Compound	Symmetry	Case	Functional	Remark	Result	measured
NiTcAsO7	P-3, trigonal	start: HSE06	spin-polarised G0W0@HSE06	-	energy of the lowest unoccupied d state relative to the CBM (G0W0 on HSE06) 0.00 eV	-
Al4TaN5	P3m1, trigonal	-	DFT-HSE06	-	calculated band-gap energy 0.80 eV	-
ZrTe2O8	C2/c, monoclinic	K interstitial defect (K_i)	r2SCAN, against HSE06's band edges	-	donor ionization energy ΔED from the conduction band edge 1.08 eV; distance of the deepest charge transition level from the closer band edge 1.08 eV	-
Bi2TiTeO8	P-1	-	G0W0@r2SCAN (with r2SCAN's spin-orbit coupling added)	-	calculated minimum direct band gap (G0W0+SOC) 3.91 eV; calculated minimum direct gap minus fundamental gap from G0W0 with spin-orbit coupling 0.43 eV	-
Y3AgF10	Fm-3m, cubic	-	DFT-HSE06	-	calculated band-gap energy 6.05 eV	-
Nb3Ir2PtAl2Sb	I-4m2	-	r2SCANh	-	magnetic moment per atom 0.00 μB/atom	-
Ni3Pt5	P-3m1, trigonal	-	DFT-r2SCAN	-	ΔHf -0.09 eV/atom	-
BaNiC2	P4/mmm, tetragonal	-	r2SCAN+rVV10	-	magnetic moment per atom 0.00 μB/atom	-
Ti2GeO6	I41/amd, tetragonal	-	r2SCAN, harmonic	-	softest optical mode frequency at the Γ point (r2SCAN, negative for an unstable mode) 40 cm⁻¹; largest vibrational wavenumber at the Brillouin-zone centre (r2SCAN, LO shift omitted) 743 cm⁻¹; lowest cell-doubling phonon frequency (r2SCAN, negative if imaginary) 5 cm⁻¹; frequency of the most unstable phonon mode from r2SCAN (negative, or 0 if all modes are stable) 0 cm⁻¹; maximum phonon frequency (r2SCAN) 853 cm⁻¹; ⟨ωph⟩ (r2SCAN) 411 cm⁻¹	-
Si3O6S	P21, monoclinic	-	DFT-r2SCAN	-	density ρ 2.10 g/cm^3; E_hull (compound itself excluded from the hull) 18 meV/atom; cohesive energy 6.10 eV/atom	-
2H-WS2	-	-	DFT-HSE06	-	calculated min. direct gap 2.24 eV; calculated Eg^SOC 1.52 eV	smallest direct gap = 2.0 eV (300 K, A exciton transition energy, exciton binding not added), band gap = 1.3 eV (approximate)
Mn3AlN	Pm-3m	-	r2SCAN+rVV10	-	magnetic moment per atom 0.00 μB/atom	-
(100)-oriented CuAsTe surface	Pnma, orthorhombic	slab: large	DFT-r2SCAN	-	r²SCAN ΔE_ads(H) 0.76 eV	-
NH4InSeS	C2, monoclinic	-	r2SCAN+rVV10	-	ΔHf -0.50 eV/atom	-
LiZnGa3As4	P-42m, tetragonal	-	DFT-r2SCAN	-	G-modulus 47 GPa; Young's modulus E 114 GPa	-
Ba8Bi3AsSe2	C2	-	HSEsol	-	calculated band-gap energy 1.32 eV	-
(101)-oriented La2MoO6 surface	I-42m, tetragonal	-	band alignment (HSE06, as a correction to r2SCAN)	about 0.5 eV less on a face of like energy	barrier height for electron injection from GaN (HSE06) 1.66 eV	-
Sr16OsW7O40	P1	-	r2SCANh	-	calculated Eg^SOC 1.34 eV; density ρ 6.68 g/cm^3; E_hull (compound itself excluded from the hull) 11 meV/atom	-
MoCrAl3Si	Pc	-	DFT-r2SCAN	-	atomic volume 14.5 Å³/atom	-
In15SbO24	R3, rhombohedral	-	DFT-HSE06	-	ΔHf -1.58 eV/atom	-
rhombohedral ErOF	-	-	DFT-r2SCAN	-	density ρ 8.91 g/cm^3; E_hull (compound itself excluded from the hull) -23 meV/atom	ErOF (phase not stated): density = 8.65 g/cm³
Bi2Se	P-3m1, trigonal	-	r2SCAN+rVV10	-	ΔHf -0.23 eV/atom	-
Ni2Ir3Pt3	P4/mmm, tetragonal	-	DFT-r2SCAN	-	atomic volume 13.8 Å³/atom	-
LiCu3Rh6O12	P-31m, trigonal	-	DFT-r2SCAN	-	Wulff-averaged surface energy 0.54 J m⁻²; fraction of the Wulff shape covered by the predominant {hkl} family 69 %; flatness of the Wulff polyhedron 4.69; elongation of the Wulff shape 1; sphericity of the Wulff shape 0.63; formation energy at a particle size of 5 nm -0.830 eV/atom	-